Relaxed structures from a DFT study of Cu substituting for Ru at the coincidence interface of RuAl(110) with Ti(0001)

They can include metastable forms and reference structures, such as a clean host or a free molecule. Learned potentials proposed many of the starting structures, and made any amorphous part.

A slab (Al60CuRu59Ti72, net moment 22.8 μB), relaxed in r2SCAN with the first 38 atoms held:
192
Lattice="8.9482 4.2182 0 -2.9827 12.6547 0 0 0 32.91" pbc="T T F"
Ti -0.05 1.439 13.501
Ti 7.728 8.187 13.545
Ti 4.975 8.47 13.54
Ti 6.72 10.925 13.5
Ti 3.974 11.203 13.536
Ti 5.659 13.474 13.548
Ti 2.778 13.701 13.467
Ti -0.127 13.909 13.457
Ti 6.041 5.853 13.583
Ti 3.259 6.085 13.623
Ti 0.498 6.358 13.594
Ti 2.273 8.807 13.621
Ti -0.477 9.043 13.622
Ti 1.592 3.727 13.684
Ti 1.17 11.446 13.688
Ti -1.696 11.624 13.747
Ti 4.458 3.516 13.753
Ti 4.365 16.001 13.763
Ru 5.856 7.551 15.637
Ru 5.816 11.782 15.647
Ru -0.094 3.385 15.675
Ru -0.136 7.584 15.672
Ru 2.866 7.565 15.673
Ru 2.815 11.728 15.696
Ru 5.859 3.344 15.783
Ru 2.894 3.369 15.753
Ru -0.166 11.747 15.761
Ru 5.826 15.987 15.783
Al 1.38 1.241 15.922
Al 1.354 13.876 15.913
Al 4.407 5.44 16.011
Al 7.379 5.45 15.969
Al 1.424 5.458 16.01
Al -1.681 9.682 16.003
Al 1.304 9.677 16.021
Al 4.324 9.673 15.977
Al 7.343 9.678 15.965
Al 4.301 13.88 15.953
Ti 1.517 2.2 6.514
Ti 7.646 6.639 6.513
Ti 4.83 6.868 6.531
Ti 2.024 7.114 6.537
Ti -0.785 7.355 6.516
Ti 6.494 9.21 6.528
Ti 3.682 9.443 6.525
Ti 0.882 9.69 6.538
Ti -1.929 9.93 6.522
Ti 5.338 11.807 6.5
Ti 2.511 12.04 6.511
Ti -0.306 12.266 6.541
Ti 4.189 14.388 6.515
Ti 1.357 14.627 6.522
Ti 6 4.284 6.557
Ti 3.183 4.53 6.561
Ti 0.366 4.767 6.552
Ti 5.831 16.704 6.558
Ti 6.709 10.832 8.742
Ti 3.889 11.067 8.74
Ti 5.565 13.422 8.745
Ti 2.746 13.653 8.74
Ti 0.078 1.46 8.754
Ti 4.552 3.574 8.815
Ti 1.739 3.793 8.802
Ti 6.205 5.907 8.767
Ti 3.381 6.145 8.789
Ti 0.572 6.38 8.779
Ti 7.867 8.24 8.781
Ti 5.052 8.481 8.783
Ti 2.239 8.719 8.797
Ti -0.573 8.96 8.779
Ti 1.074 11.302 8.782
Ti -1.745 11.528 8.808
Ti -0.085 13.884 8.752
Ti 4.381 15.989 8.817
Ti 1.462 2.195 11.226
Ti 7.579 6.618 11.224
Ti 4.795 6.866 11.243
Ti -0.788 7.388 11.222
Ti 6.478 9.261 11.239
Ti 3.678 9.507 11.232
Ti 5.327 11.845 11.189
Ti 2.502 12.05 11.226
Ti 4.213 14.394 11.23
Ti 1.352 14.63 11.217
Ti 5.974 4.257 11.32
Ti 3.152 4.503 11.321
Ti 0.347 4.775 11.287
Ti 2.005 7.136 11.267
Ti 0.888 9.738 11.263
Ti -1.913 9.943 11.252
Ti -0.303 12.25 11.272
Ti 5.828 16.682 11.3
Al 7.342 7.564 17.949
Al 4.34 11.769 17.941
Ru -0.113 1.24 17.973
Al 1.374 3.344 17.972
Al 4.354 3.336 17.996
Ru 2.873 5.445 18.013
Ru -0.125 5.452 17.992
Ru 5.861 5.455 17.998
Al -1.632 7.554 17.96
Al 1.36 7.557 17.967
Al 4.356 7.559 17.953
Ru -0.148 9.661 18.011
Ru 2.852 9.663 18.001
Ru 5.839 9.664 17.98
Al -1.625 11.776 17.99
Al 1.352 11.771 17.968
Ru -0.128 13.885 17.954
Ru 2.84 13.873 17.965
Ru 5.814 13.876 17.992
Al 4.34 15.992 17.99
Al 1.373 1.226 20.098
Ru -0.125 3.339 20.082
Ru 2.856 3.332 20.098
Ru 5.84 3.336 20.095
Al 1.365 5.449 20.108
Al 4.357 5.446 20.114
Al 7.34 5.45 20.108
Ru -0.132 7.558 20.087
Ru 2.859 7.555 20.08
Ru 5.844 7.558 20.076
Al -1.629 9.665 20.117
Al 1.357 9.664 20.118
Al 4.349 9.66 20.11
Al 7.329 9.668 20.104
Ru -0.128 11.773 20.088
Ru 2.864 11.77 20.064
Ru 5.829 11.772 20.079
Al 1.357 13.879 20.096
Al 4.334 13.881 20.105
Ru 5.825 15.993 20.074
Al -1.657 11.774 22.149
Al 1.402 11.773 22.146
Ru -0.121 1.232 22.211
Al 1.364 3.333 22.199
Al 4.345 3.332 22.202
Ru -0.128 5.447 22.21
Ru 2.856 5.45 22.211
Ru 5.841 5.448 22.215
Al -1.621 7.563 22.195
Al 1.362 7.563 22.194
Al 4.35 7.557 22.19
Al 7.331 7.556 22.192
Ru -0.13 9.7 22.243
Ru 2.853 9.662 22.216
Ru 5.839 9.666 22.215
Al 4.338 11.774 22.195
Ru -0.128 13.849 22.236
Ru 2.849 13.884 22.21
Ru 5.836 13.88 22.213
Al 4.354 15.992 22.202
Al 1.331 1.264 24.315
Ru 2.856 3.331 24.297
Ru -0.133 3.358 24.305
Ru 5.848 3.352 24.301
Al 1.364 5.448 24.306
Al 4.346 5.439 24.308
Al 7.341 5.45 24.312
Ru 2.862 7.537 24.302
Ru -0.129 7.564 24.294
Ru 5.84 7.557 24.299
Al -1.654 9.627 24.315
Al 1.397 9.629 24.319
Al 4.338 9.661 24.315
Al 7.331 9.675 24.31
Cu -0.129 11.773 24.303
Ru 2.812 11.774 24.295
Ru 5.826 11.759 24.298
Al 1.394 13.919 24.312
Al 4.344 13.883 24.307
Ru 5.879 15.991 24.297
Ru -0.129 9.739 26.348
Ru -0.129 13.807 26.347
Ru -0.147 1.231 26.411
Al 1.387 3.303 26.391
Al 4.321 3.307 26.386
Ru -0.116 5.433 26.408
Ru 5.817 5.434 26.406
Ru 2.844 5.46 26.407
Al 7.317 7.547 26.392
Al -1.595 7.585 26.383
Al 1.34 7.59 26.387
Al 4.36 7.564 26.39
Ru 2.875 9.661 26.413
Ru 5.86 9.677 26.407
Al -1.671 11.775 26.441
Al 1.414 11.771 26.439
Al 4.342 11.773 26.381
Ru 2.865 13.881 26.407
Ru 5.824 13.882 26.409
Al 4.349 15.991 26.385
